Calculations on GaHfMnPd in F-43m, cubic with HSE06 yield a frequency of the lowest Γ-point optical mode (negative values denote imaginary frequencies) of 171.6 cm⁻¹. Calculations on AlMoNb2 in Fm-3m, cubic with SevenNet-l3i5 (machine-learned potential) yield a frequency of the lowest Γ-point optical mode (negative values denote imaginary frequencies) of 57.12 cm⁻¹. With PET-MAD-S 1.6 (machine-learned potential), we obtain for K2Li4Ac2BiSb3 in Cm a frequency of the lowest Γ-point optical mode (negative values denote imaginary frequencies) of 50.92 cm⁻¹. Calculations on AsCl6Ga in R-3, rhombohedral with PBEsol (remark: doubtful: two programs disagree under PBEsol) yield a frequency of the lowest Γ-point optical mode (negative values denote imaginary frequencies) of 44.22 cm⁻¹. With PBEsol, we obtain for GeRu2 in P-62m, hexagonal a frequency of the lowest Γ-point optical mode (negative values denote imaginary frequencies) of 61.65 cm⁻¹. Calculations on AgC2N3 in Cmcm with PET-MAD-S 1.6+D3(BJ) (machine-learned potential) yield a frequency of the lowest Γ-point optical mode (negative values denote imaginary frequencies) of 21.72 cm⁻¹. Calculations on Ba2GaO6Ta in I4/mmm, tetragonal (on the lattice of Sr2GaTaO6) with PBEsol yield a frequency of the lowest Γ-point optical mode (negative values denote imaginary frequencies) of 138.6 cm⁻¹, a mean high-frequency relative permittivity of 4.871, a static refractive index n(0) averaged over directions of 2.207 and a birefringence Δn (ne − no) of 0.002. Calculations on AlCa5Mg4 in P4/mmm, tetragonal with PBEsol yield a frequency of the lowest Γ-point optical mode (negative values denote imaginary frequencies) of 65.33 cm⁻¹. With SevenNet-l3i5 (machine-learned potential), we obtain for CsF6InSn in P312, trigonal a frequency of the lowest Γ-point optical mode (negative values denote imaginary frequencies) of -38.54 cm⁻¹. Calculations on Nb2Ru3Ti2W in P4mm, tetragonal with PBEsol yield a frequency of the lowest Γ-point optical mode (negative values denote imaginary frequencies) of 64.32 cm⁻¹. Calculations on Ta2Co7 in C2/m with PBEsol (remark: doubtful: it relaxed to a cell whose proportions differ from the given one's by over 8%) yield a frequency of the lowest Γ-point optical mode (negative values denote imaginary frequencies) of 85.52 cm⁻¹. Calculations on Sc3Pt2Ga in Immm with SevenNet-0 (machine-learned potential) yield a frequency of the lowest Γ-point optical mode (negative values denote imaginary frequencies) of 38.26 cm⁻¹. Calculations on CdPb5S3Se3 in P4/mmm, tetragonal with LDA yield a frequency of the lowest Γ-point optical mode (negative values denote imaginary frequencies) of 19.74 cm⁻¹. With vdW-DF3-opt2, we obtain for Br2I2PbRb2 in I4/mmm, tetragonal a frequency of the lowest Γ-point optical mode (negative values denote imaginary frequencies) of 11.01 cm⁻¹. Calculations on Pt3Ag5 in P4/mmm with PET-MAD-S 1.6 (machine-learned potential) yield a frequency of the lowest Γ-point optical mode (negative values denote imaginary frequencies) of 36.05 cm⁻¹. Calculations on MoS8Sn2Zr in C2/m, monoclinic with MACE-MPA-0 (machine-learned potential) yield a frequency of the lowest Γ-point optical mode (negative values denote imaginary frequencies) of -26.41 cm⁻¹. With PBEsol, we obtain for AuCrPd6 in P4/mmm, tetragonal (remark: not the ground state) a frequency of the lowest Γ-point optical mode (negative values denote imaginary frequencies) of 90.12 cm⁻¹. With PBEsol, we obtain for La3CuPbS7 in P63 a frequency of the lowest Γ-point optical mode (negative values denote imaginary frequencies) of 46.28 cm⁻¹. With PBEsol, we obtain for Mg2GaAl2 in P2/m a frequency of the lowest Γ-point optical mode (negative values denote imaginary frequencies) of 71.65 cm⁻¹. Calculations on As2Sr3 in P-3m1, trigonal with PET-OMat-S (machine-learned potential) (remark: doubtful: it relaxed to a cell whose proportions differ from the given one's by over 8%) yield a frequency of the lowest Γ-point optical mode (negative values denote imaginary frequencies) of 78.38 cm⁻¹. Calculations on Ag3Pd3Sn2 in R3m, rhombohedral with PET-MAD-S 1.6 (machine-learned potential) yield a frequency of the lowest Γ-point optical mode (negative values denote imaginary frequencies) of 45.37 cm⁻¹. With r2SCAN, we obtain for Au4HfHg in C2/m, monoclinic (remark: doubtful: it relaxed to a cell whose proportions differ from the given one's by over 8%) a frequency of the lowest Γ-point optical mode (negative values denote imaginary frequencies) of 57.32 cm⁻¹. Calculations on C5Si2Ta2W in P3m1, trigonal with PET-OMat-S (machine-learned potential) yield a frequency of the lowest Γ-point optical mode (negative values denote imaginary frequencies) of 22.34 cm⁻¹. Calculations on Ca3HgO in Pm-3m with PET-OMat-S (machine-learned potential) yield a frequency of the lowest Γ-point optical mode (negative values denote imaginary frequencies) of 68.59 cm⁻¹.